Computed values

Compound  Symmetry  Case  Theory  Remark  Result
zincblende SiGe  -  point defect Ag_Si, an ordered alloy, charge 0, spin 1/2, about Cs symmetry, nucleus: Si with 4 Ge at 2.40 to 2.42 Å, 2.4 Å from the atom with the most spin, mean of 2 alike  DD-PBE0 on HSE06 geometries  not the lowest state that a search found; not HSE06's ground state; may be spin-contaminated; sensitive to the k-mesh; rough, as it's sensitive to the k-mesh; the isotropic part lacks core polarization  ²⁹Si Fermi contact term 11.0 MHz; A_dip(²⁹Si) (A∥ = A_iso + 2A_dip) 2.09 MHz
Al(CH3CH(CH2)CH3)(acac) adsorbed on Al/Ru-terminated RuAl(110)  -  acac: acetylacetonate  RPBE//rev-vdW-DF2  the same calculation in rev-vdW-DF2 missed its lab check  formation energy relative to Al(s), CH4(g), H2O(g) and H2(g) 7.71 eV
H3PO4-induced splitting of Si(OH)2F-OSi(OH)3 (SiO2 model cluster) at its Si–O bond with H3O⁺ as co-reactant under aqueous conditions  -  3 additional explicit water molecules, 1 M preassociated etchant, associative pathway  PBE0-D3(BJ)/SMD//B3LYP-D4  this method missed its lab check; the change with temperature is unreliable  log10(k_Eyring/s⁻¹) per bond at 80 °C with 1 mol/L pre-associated etchant 2.1; log10(k_Eyring/s⁻¹) per bond at 160 °C with 1 mol/L pre-associated etchant 1.7
TaAl3  I4/mmm  D022 structure, in shear on (110) along [1-10], other stresses relaxed  r²SCAN  past the first instability in r2SCAN  lowest phonon frequency on a small supercell's q-grid at shear strain γ = 17.5% (zone-center acoustic modes omitted, negative for an unstable mode) -1.32 THz
gaseous CMe2  -  name: dimethylcarbon  binary-encounter-Bethe (BEB) theory on G0W0 levels//ωB97X-D3(BJ)  not checked against measurements; a ground state's spin is unsure  electron ionization (EI) cross-section peak energy 72 eV
added fluorine atom in amorphous Ti47N33O20  -  mean value for the set of cells  r²SCAN on a learned potential's geometries  a learned potential made the glass; too high, as those sites weren't relaxed in DFT  median of the other sites' energies referenced to the most stable site 2.36 eV
Rh at the Σ5 symmetric tilt grain boundary with [001] tilt axis and (310) GB plane in bcc Mo  -  Γ = 1/0.78 atoms/nm²  r²SCAN  this method missed its lab check  segregation energy at the preferred site with respect to the substitutional position in bulk Mo (negative = exothermic) -0.86 eV
Ge4Se3S  P-1  point defect Cd_Ge, ordered alloy, host site 2i (neighbors: 1 × S, 2 × Se, ⟨d⟩ = 2.53 Å)  DD-RSH-CAM  a charge may not be stable; a further charge may be stable  max. stable charge state q 0.00 e; lowest stable charge state -2 e
WO3 in non-crystalline form  -  reaction W-O + H2 → W-H + H-O of one molecule with one W-O bond, lowest of all such bonds tested  r²SCAN on r²SCAN+rVV10 geometries  barely checked against measurements; a learned potential made the glass; its cells are open ones, with large voids; probably about 0.2 eV too low, to judge by coupled cluster on molecules; the search is unsure in glasses with a metal; reducing the cations instead may be far more favourable; may be too high, as the bonds picked for it gave no value; the attacked bond doesn't fully break  ETS (vs. free gas + empty glass) 1.38 eV
a-InGaZnO4 (low density, 4.75 g/cc)  -  O vacancy (charge +1; the missing O was bonded to 2 In and 1 Zn; nearest metals In at 2.1 Å, Zn at 2.4 Å, Zn at 2.8 Å, Zn at 3.7 Å and Ga at 4.0 Å)  LAK on r²SCAN geometries  not checked against measurements; a learned potential made the glass; this form is never the stable one in HSE06  standard deviation σ of the entire In, Ga and H hyperfine pattern in ESR 711.4 mT; rms width of the whole ESR spectrum from In, Ga and H hyperfine coupling with the dominant nucleus omitted 4.5 mT; spin PR (fraction of the ~170-atom supercell) 0.020
beta-gallia  C2/m  Ga_i–Mg_Ga center, charge +1, spin 1/2, on the Ga site with 6 O at a mean 2.00 Å, about C1 symmetry, nucleus: O with 3 Ga at 1.82 to 1.84 Å, 1.82 Å from the atom with the most spin  r²SCAN on HSE06 geometries  this charge is never the stable one  nuclear quadrupole coupling constant of ¹⁷O 6.09 MHz; local spin population from Voronoi analysis 0.055 electrons
regular Si-O bond near the interface of SiO2 on Si0.5Ge0.5(001) strained to Si  -  0.6 Å into the Si0.5Ge0.5 from interface 1, total charge 0, reaction: Si-O + HF → Si-F + H-O  r²SCAN+rVV10  one path at one site in one model; not checked against measurements  Ea (forward) 1.03 eV; reverse barrier 0.41 eV; energy of reaction (final minus initial state) 0.61 eV